Computed values

* Y-doped wurtzite AlN with Y on 8.33% of cation sites, (0001) film, 0% biaxial strain, one Al44Y4N48 SQS: LDA (remark: the same calculation in r2SCAN+rVV10 missed its lab check) k_t² 10.5 %
* Gd-doped wurtzite Al0.83Sc0.17N with Gd on 8.33% of cation sites, stress-free, Al36Sc8Gd4N48 SQS supercell, one configuration: PBEsol (remark: the same calculation in r2SCAN+rVV10 missed its lab check) k_t² 15.5 %
* La-doped wurtzite Al0.67Sc0.33N with La on 8.33% of cation sites, (0001) film, -1% biaxial strain, one Al28Sc16La4N48 SQS: PBEsol (remark: the same calculation in r2SCAN+rVV10 missed its lab check) k_t² 15.5 %
* wurtzite AlN with 33.3% Sc on the cation sublattice, the Sc atoms occupying only every other basal plane, σ = 0, Al32Sc16N48 supercell: r²SCAN (remark: the same calculation in r2SCAN+rVV10 missed its lab check) k_t² 12.6 %
* wurtzite AlN with Mg on 25% of the cation sites and Ta on 12.5% of the cation sites, (0001) film at +1% biaxial strain, one quasi-random Al30Mg12Ta6N48 cell: r2SCAN+rVV10 (remark: this method missed its lab check) k_t² 21.4 %
* Mg-Nb co-doped wurtzite GaN with 33.3% Mg and 16.7% Nb on the cation sites, stress-free, Ga24Mg16Nb8N48 SQS supercell, one configuration: r2SCAN+rVV10 (remark: not checked against measurements) k_t² 11.8 %
* Li-Hf co-doped wurtzite GaN with 8.33% Li and 16.7% Hf on the cation sites, stress-free, Ga36Hf8Li4N48 SQS supercell, one configuration: PBEsol (remark: not checked against measurements) k_t² 8.0 %
* Sr-Ge co-doped wurtzite GaN with 12.5% Sr and 12.5% Ge on the cation sites, stress-free, Ga36Sr6Ge6N48 SQS supercell, one configuration: r2SCAN+rVV10 (remark: not checked against measurements) k_t² 1.6 %
* wurtzite GaN with Mg on 4.17% of the cation sites and Ti on 4.17% of the cation sites, stress-free, one quasi-random Ga44Mg2Ti2N48 cell: LDA (remark: not checked against measurements) k_t² 2.0 %
* wurtzite AlN with Ca on 12.5% of the cation sites and Ti on 12.5% of the cation sites, stress-free, one quasi-random Al36Ca6Ti6N48 cell: HSE06 (remark: the same calculation in r2SCAN+rVV10 missed its lab check) k_t² 9.2 %
* Y-doped wurtzite Al0.75Sc0.25N with Y on 8.33% of cation sites, (0001) film, 0% biaxial strain, one Al32Sc12Y4N48 SQS: LDA (remark: the same calculation in r2SCAN+rVV10 missed its lab check) k_t² 21.4 %
* B-doped wurtzite GaN with B on 16.7% of cation sites, (0001) film, -3% biaxial strain, one Ga40B8N48 SQS: LDA (remark: not checked against measurements) k_t² 0.1 %
* Sb-doped wurtzite AlN with Sb on 25% of cation sites, stress-free, Al36Sb12N48 SQS supercell, one configuration: r2SCAN+rVV10 (remark: this method missed its lab check) k_t² 0.1 %
* Ca-Si co-doped wurtzite GaN with 16.7% Ca and 16.7% Si on the cation sites, stress-free, Ga32Ca8Si8N48 SQS supercell, one configuration: r²SCAN (remark: not checked against measurements; functionals disagree widely) k_t² 1.1 %
* wurtzite GaN with Be on 12.5% of the cation sites and Si on 12.5% of the cation sites, stress-free, one quasi-random Ga36Be6Si6N48 cell: r2SCAN+rVV10 (remark: not checked against measurements) k_t² 0.7 %
* Ga-doped wurtzite AlN with Ga on 66.7% of cation sites, stress-free, Ga32Al16N48 SQS supercell, one configuration: r²SCAN (remark: the same calculation in r2SCAN+rVV10 missed its lab check) k_t² 2.3 %